Within HSE06, Al on Ge's site next to Al on Ge's site in rutile GeO2 (space group P42/mnm) (charge 0, spin 1, about Cs symmetry, nucleus: O with 3 Ge at 1.89 to 1.90 Å, 4.84 Å from the atom with the most spin, mean of 2 alike) is found to have a ¹⁷O principal hyperfine coupling constant (smallest in magnitude) of 0.90 MHz, an intermediate-magnitude principal value of the ¹⁷O hyperfine tensor of 1.24 MHz, a principal component of A(¹⁷O) with the largest absolute value of -6.52 MHz and a core-polarization contribution to the ¹⁷O isotropic hyperfine coupling constant of 1.98 MHz.
Within r²SCAN, Ti at the coincidence interface of Mo(110) with Ti(0001) (1.05 nm² of interface per solute atom, supercell with 15:14 surface cells, rotation angle 0.4°, in-plane strains in Ti of 1.4% and -0.6%) (remark: not checked against measurements; an idealized interface, with no sites tried inside the Ti; the partner has distorted; a lower, rearranged form isn't counted; the host has moments that may be an artifact) is found to have a ΔE_seg (free surface) for a solute moving from a bulk Mo substitutional site onto the Mo fracture surface, negative if bound of -0.08 eV.
Within harmonic transition-state theory on optB88-vdW//rev-vdW-DF2, Si3H8* → SiH3SiH2* + SiH3* on NbSi2(10-12) with Si termination and a CH3 precoverage of 7.8 per nm² (simulation cell of 1.53 nm² in the surface plane) (remark: the same calculation in rev-vdW-DF2 missed its lab check on clean surfaces' barriers; the surface itself rearranges; it may split as it lands; the saddle has no imaginary mode on a rigid slab; the layer rearranges into a higher form than its reference, and a lower one may exist; may include a further rebuilding of the surface; further bonds break past the saddle) is found to have a log10 k_fwd (s⁻¹) at 200 °C of -4.4, a log10 k_fwd (s⁻¹) at 300 °C of -1.9 and a log10 k_fwd (s⁻¹) at 400 °C of -0.2.
Within r²SCAN, polar orthorhombic (Pca21) ZrO2 with Zn on 3.12% of the cation sites and compensating vacancies on 1.56% of the O sites ((001) film at +2% biaxial strain, one quasi-random Zr31ZnO63 cell, uniform polarization reversal with the polar and spacer layers swapping roles) (remark: the same calculation in r2SCAN+rVV10 missed its lab check; real films switch at far lower fields) is found to have a homogeneous-switching coercive field from the path's steepest slope, forward of 23.7 MV/cm and an intrinsic coercive field from the maximum slope of the switching path, backward of 35.0 MV/cm.
Within PBEsol, antipolar orthorhombic (Pbca) Hf0.5Zr0.5O2 with uncompensated vacancies on 1.56% of the O sites (clamped to the polar phase's (111) plane at 0% biaxial strain, in its own lowest orientation, one quasi-random Hf16Zr16O63 cell) (remark: not checked against measurements) is found to have an energy above the polar Pca2_1 film of -15.1 meV per formula unit.
Within HSE06, a niobium-on-antimony substitution (Nb_Sb) in stibnite Sb2S3 (substitutional on Wyckoff letter c (multiplicity 4), sulfur coordination number 5, mean neighbour distance 2.70 Å) is found to have a nearest-neighbour Nb–S distance, charge state +2 of 2.32 Å, an off-center displacement of Nb (charge state +2) of 0.18 Å, a nearest-neighbour Nb–S distance, charge state +1 of 2.43 Å, an off-center displacement of Nb (charge state +1) of 0.15 Å, a nearest-neighbour Nb–S distance, charge state 0 of 2.50 Å and an off-center displacement of Nb (charge state 0) of 0.22 Å.
A surface Al atom (bonded to 9 Al, and to F of the adsorbate; 0.2 Å above the adsorbate-free surface's top heavy atom) beside intact adsorbed WF6 on clean Al(111) (surface coverage 0.91 nm⁻²) was studied in r2SCAN+rVV10 (remark: partly dissociated, with a bond stretched by over 18%; at best metastable, as a reacted form is lower), where its Al-Al bond length (min) equals 2.77 Å, its largest bond length d(Al–Al) equals 2.93 Å and its surface–adsorbate Al–F bond length equals 1.80 Å.
Within PBE0-D3(BJ) on r2SCAN+rVV10 geometries, one CO molecule in GeSe2 (amorphous) (at the bottleneck of one simulation cell, centered 2.15 Å from the nearest atom of the unperturbed glass, shortest guest–host contact C···Se 3.03 Å) (remark: not checked against measurements; a learned potential made the glass) is found to have an activation energy of permeability (peak of the lowest-barrier path across the glass, gas-phase reference) of 0.32 eV and an energy barrier for diffusion along the easiest path through the glass (highest point minus lowest-energy site) of 0.62 eV.
C on O's site in monoclinic ZrO2 (space group P21/c) (on the O site with 3 Zr neighbours at a mean 2.09 Å, net spin 1 μB at charge +5 and 0 μB at charge +4, in a metastable form at charge +4) was studied in HSE06 (remark: it has rearranged away from the named sites; one charge is never the lowest (negative U)), where its (+5/+4) charge transition level above the VBM equals 2.61 eV and its (+5/+4) charge transition level below the CBM equals 2.68 eV.
the reaction CH3OH* → CH2OH* + H* on Ru(0001) precovered with 2.9 CH2CHCH2 per nm² (1.02 nm² cell) was studied in rev-vdW-DF2 (remark: not checked against measurements), where its energy of reaction with all species adsorbed separately equals -0.27 eV.
An O atom (neighbours Zn at 1.87 Å (which has 3 O), Zn at 1.96 Å (4 O), Zn at 1.97 Å (5 O), In at 2.26 Å (5 O); 2.96 Å from the defect) at an O vacancy (charge +2; the missing O was bonded to 1 Ga and 2 Zn; nearest metals Zn at 2.4 Å, Zn at 2.5 Å, Ga at 3.0 Å, Zn at 3.1 Å and Ga at 3.3 Å) in amorphous In-Ga-Zn-O (In:Ga:Zn = 1:1:2) was studied in LAK on r2SCAN geometries (remark: such values missed their lab check; a learned potential made the glass), where its ¹⁷O quadrupole coupling C_Q (eQV_zz/h) equals 2.35 MHz and its asymmetry parameter η of the electric field gradient tensor equals 0.56.
Hf on Al's site next to Zn on Al's site in wurtzite AlN (space group P63mc) (charge -1, spin 1/2, about Cs symmetry, nucleus: N with 4 Al at 1.87 to 1.90 Å, 3.55 Å from the atom with the most spin) was studied in r2SCAN on HSE06 geometries, where its ¹⁴N nuclear quadrupole coupling constant equals 0.11 MHz and its spin density integrated over the atom's Voronoi cell equals 0.048 electrons.
a shorted MFM stack of RuAl(110)/o-Hf0.5Zr0.5O2(001) (Pca21)/RuAl(110) (8 cation planes thick, ordered alloy, CsCl-type RuAl strained to the film, abrupt single-domain model, polarization referenced to cubic fluorite, 1/2 O added per outermost cation at the top interface, P pointing toward the top interface) was studied in PBEsol on r2SCAN+rVV10 geometries (remark: not checked against measurements), where its out-of-plane electric field in the film (negative when opposite to the polarization) equals 0.4 MV/cm.
Within r2SCAN+rVV10, monoclinic P21/c ZrO2 with 3.12% Ca substitution on the cation sublattice and, on the O sublattice, 1.56% charge-compensating plus 3.12% uncompensated vacancies (fully relaxed Zr31CaO61 supercell, one special quasi-random structure) (remark: not checked against measurements; a structure wasn't relaxed in its final electronic state; sensitive to the k-mesh or electronic state) is found to have an E − E_Pca2_1 of -26.7 meV per formula unit.
SiCl4* on acac-precovered Si-terminated CoSi2(111) (3.4 acac per nm²) (1.49 nm² cell, acac: acetylacetonate) was studied in r2SCAN+rVV10//rev-vdW-DF2 (remark: the same calculation in rev-vdW-DF2 missed its lab check on clean surfaces; the surface itself rearranges; the layer rearranges into a lower form than its reference; the layer has a lower arrangement that the search missed; the clean surface's cell may differ in width), where its change in E_ads with respect to the pristine surface (positive = less strongly bound) equals 0.05 eV.
Sn_Ga defect near the interface between amorphous Al2O3 and the amorphous InGaZnO4 beneath it (within a-InGaZnO4, 0.4 Å beyond interface 2, first shell of 5 O) was studied in HSE06 (remark: one site in one model), where its total spin moment in charge state +1 equals 0.00 Bohr magnetons, its d_min of the Sn atom (bond to O, q = +1) equals 1.974 Å and its q_IAO(Sn), charge state +1 equals 1.76 e.
Within PBEsol on HSE06 geometries, Cd on Ga's site next to O on P's site in zinc-blende GaP (space group F-43m) (charge -1, spin 1/2, about C3v symmetry, nucleus: Cd with 1 O at 2.43 Å and 3 P at 2.52 Å, part of the defect, 3.49 Å from the atom with the most spin) (remark: this charge is never the stable one; probably depends on the cell's size; rough, as it's sensitive to the k-mesh; the isotropic part lacks core polarization) is found to have a Fermi contact coupling constant of ¹¹¹Cd of -177 MHz and an axial hyperfine parameter b of ¹¹¹Cd (defined by A∥ = a + 2b) of -14.3 MHz.
zinc blende ZnO co-doped with 4.17% Na and 4.17% In on the cation sites (fully relaxed Zn44Na2In2O48 supercell, one special quasi-random structure) was studied in HSE06 on r2SCAN+rVV10 geometries (remark: not checked against measurements), where its ΔE_VBM with respect to the wurtzite phase (aligned at anion sites) equals 0.37 eV and its conduction band minimum relative to that of the wurtzite phase, anion-aligned equals -0.18 eV.
Silver at an interstitial site (Ag_i) in cubic Mg3CdTe4 (space group P-43m, no. 215) (atomically ordered alloy) was studied in DD-RSH-CAM (remark: a lower state may be missing; this method missed its lab check), where its max. stable charge state q equals 1 e.
The reaction W-O + H2 → W-H + H-O of one molecule with one W-O bond in WO3 (amorphous) (single typical site: bond length 2.02 Å, W under attack with 5 O neighbors, departing O with 2 W neighbors and a bond angle of 170°) was studied in PBE0-D3(BJ) on r2SCAN+rVV10 geometries (remark: barely checked against measurements; a learned potential made the glass; its cells are open ones, with large voids; probably about 0.2 eV too low, to judge by coupled cluster on molecules; the search is unsure in glasses with a metal; reducing the cations instead may be far more favourable; the attacked bond doesn't fully break), where its energy of the activated complex relative to the free gas and the bare glass equals 1.73 eV and its energy barrier relative to the most stable pre-reaction complex at the bond equals 1.88 eV.
Within LAK on r2SCAN geometries, an O atom (bonded to 1 In and 3 Ga; to 1 In and 2 Ga without the defect; 2.80 Å from the defect) at an O vacancy holding one H (charge -1; as H on metal; the missing O was bonded to 1 In and 2 Ga; nearest metals Ga at 1.6 Å, In at 1.7 Å, Ga at 2.1 Å, Ga at 3.2 Å and Ga at 3.8 Å) in amorphous In-Ga oxide (In:Ga = 1:2) (remark: such values missed their lab check; a learned potential made the glass; metals trap two of the electrons, and in HSE06 such forms are almost never as stable as charge +1) is found to have a ¹⁷O quadrupole coupling C_Q (eQV_zz/h) of 2.77 MHz.
bond scission in Si3H8* giving SiH3SiH2* and SiH3* on the Si-terminated (10-12) facet of TaSi2 bearing 11.8 Si adatoms per nm² (simulation cell of 1.53 nm² in the surface plane) was studied in optB88-vdW//rev-vdW-DF2 (remark: not checked against measurements), where its energy of reaction with all species adsorbed separately equals -1.27 eV.
A barium–sulfur defect pair (Ba_Hf–S_O) in monoclinic HfO2 (charge +1, spin 1/2, on the O site with 3 Hf at a mean 2.08 Å, about C1 symmetry, nucleus: S with 2 O at 1.66 to 2.02 Å, 3 Hf at 2.48 to 3.21 Å and 1 Ba at 2.84 Å, part of the defect and with the most spin) was studied in HSE06 (remark: this charge is never the stable one; the isotropic part lacks core polarization), where its isotropic ³³S hyperfine constant equals 206 MHz and its ³³S anisotropic hf interaction constant b (A_parallel = a_iso + 2b) equals 53.4 MHz.
an O atom in an interstitial position near the boundary between orthorhombic Hf0.5Zr0.5O2(100) and amorphous Al2O3 (2.4 Å inside a-Al2O3 from interface 1, Al coordination number 4 (q = 0) and 3 (q = -2)) was studied in HSE06 (remark: one site in one model), where its total spin moment in charge state -1 equals 1 Bohr magnetons, its d_min of the O atom (bond to Al, q = -1) equals 1.778 Å, its q_IAO(O), charge state -1 equals -0.78 e and its largest atomic Hirshfeld spin population, on O, charge state -1 equals 0.54 Bohr magnetons.
An ordered monolayer of C6H6O (R-OH → RO* + H*, R = phenyl, H* on a surface anion) on bare (110)-oriented RuO2 surface (3.4 molecules/nm², 2 per cell) was studied in r2SCAN+rVV10 on rev-vdW-DF2 geometries (remark: not checked against measurements; r2SCAN+rVV10's magnetism here may be an artefact; without spin, though the layer may be magnetic), where its ΔE_rxn per molecule (vs uncoated surface + gas, negative if favourable) equals -2.28 eV.
Within rev-vdW-DF2, the reaction CH2OH* → CH2* + OH* on Al/Cu-terminated η2-CuAl(001) (axes b < c < a) is found to have a length of the breaking C-O bond in the transition state of 2.27 Å, a magnitude of the TS imaginary frequency with the slab atoms held fixed of 223 1/cm, a q_ads(TS), net Bader charge of -1.33 e and a ZPE difference between transition state and initial state of -0.13 eV.
Within DD-PBE0 on HSE06 geometries, Pd on Ti's site in rutile TiO2 (space group P42/mnm) (charge +1, spin 1/2, about C1 symmetry, nucleus: Ti with 6 O at 1.89 to 2.04 Å, 4.57 Å from the atom with the most spin) (remark: a lower, rearranged state exists) is found to have a spin density integrated over the atom's Voronoi cell of -0.001 electrons.
Within rev-vdW-DF2, the reaction N2H4* → NH2NH* + H* on Ir(211) precovered with 1.6 (MeCp) per nm² (1.82 nm² cell) (remark: this method missed its lab check on clean surfaces' barriers; the clean surface's cell may differ in width) is found to have a transition-state energy relative to that on the clean surface, both referenced to the gas phase of 0.33 eV.
Within LAK with a full core hole on r2SCAN geometries, an O atom (of a hydroxyl; neighbours In at 2.19 Å (which has 5 O), In at 2.31 Å (6 O), In at 2.47 Å (5 O); H at 0.974 Å; 0.97 Å from the defect) at interstitial H (charge +1; as a hydroxyl; nearest metals In at 2.6 Å, In at 2.7 Å, In at 3.1 Å, In at 3.3 Å and In at 3.4 Å) in a-In2O3 (remark: such values missed their lab check; a learned potential made the glass; includes a lasting rearrangement of the glass) is found to have a chemical shift of the O K absorption edge onset vs. the same atom with the defect absent of 2.31 eV and an O K-edge absorption centroid shift relative to the same atom without the defect of 0.88 eV.
Within HSE06, a nitrogen dangling bond with three Ga neighbours plus an added H atom, near the interface of Si3N4 grown on the polar faces of GaN (1.0 Å from the Si3N4/N-face GaN(000-1) interface (interface 2), on the GaN side) (remark: one site in one model; a lower structure may be missing; not checked against measurements) is found to have a hydrogen binding energy (positive when bound, relative to the free atom) for a charge-conserving reaction at q = 0 of 4.74 eV, an Eb vs. free H atom (EF = EV of GaN, positive when bound) of 4.74 eV, a H binding energy relative to the gas-phase atom (positive when bound, EF midway between the VBM and CBM of GaN) of 4.51 eV and a binding energy relative to an isolated H atom with the Fermi level at the conduction band minimum of GaN (positive = bound) of 2.91 eV.
Pt on Si's site next to Sb on Si's site in diamond cubic Si (space group Fd-3m) (charge 0, spin 1/2, about Cs symmetry, nucleus: Sb with 3 Si at 2.52 to 2.53 Å and 1 Pt at 2.55 Å, part of the defect, 2.55 Å from the atom with the most spin) was studied in r2SCAN on HSE06 geometries, where its ¹²¹Sb quadrupolar coupling constant CQ equals 308 MHz and its spin density integrated over the atom's Voronoi cell equals 0.010 electrons.
Within optB88-vdW//rev-vdW-DF2, the reaction SiH4* → SiH3* + H* on Si-terminated NiSi2(111) precovered with 5.2 CH2CHCH2 per nm² (1.15 nm² cell) (remark: the same calculation in rev-vdW-DF2 missed its lab check on clean surfaces' barriers; the layer has a lower arrangement that the search missed; the surface itself rearranges; the search may have missed a lower arrangement of the layer; it binds differently on the clean surface) is found to have a transition-state energy relative to that on the clean surface, both referenced to the gas phase of 0.55 eV.